compound & symmetry & theory & result \\
\hline
InHfNbO₆ & P3̄1c & DFT (r2SCAN) & B/G ratio 2.17; longitudinal speed of sound 6.29 km/s; transverse sound velocity 3.36 km/s; average elastic wave velocity v_m 3.75 km/s; Debye temperature 484 K; minimum phonon thermal conductivity 1.4 W/(m K) \\
Ca₃ScHf₂P₆ & C2/m & DFT (r2SCAN) & atomic volume 21.1 Å3/atom \\
Pd5Sn7 & I4mm & DFT (r2SCAN) & density of states at the Fermi energy including spin-orbit interaction 0.32 per eV per atom \\
CsAl(SO₄)₂ (aluminum cesium sulfate) & P3̄m1 & DFT (r2SCAN) & energy separation ΔE to the next valence band 0.00 eV \\
Yb2Cu(SO4)2(TeO3)2 & P-1 & r2SCAN+U & EFG V_zz (S) -1.60 ×10²¹ V/m²; quadrupole asymmetry parameter for sulfur 0.21; unsigned quadrupole coupling constant (QCC) of S 2.69 MHz; frequency of the uppermost S NQR line 1.36 MHz \\
Ni2Ir & Immm & DFT (r2SCAN) & resistivity–mean free path product along the worst axis 12.0 ×10⁻¹⁶ Ω m²; degree of spin polarization of the current 25 % \\
Cs₂NiCrSe₄ & C2/c & r2SCAN+rVV10 & ΔH_f -0.91 eV/atom \\
CaMnCl₄ & P2/m & r2SCAN+U+rVV10 & hole effective mass along b 1.4 mₑ; [101] hole mass 2.8 mₑ \\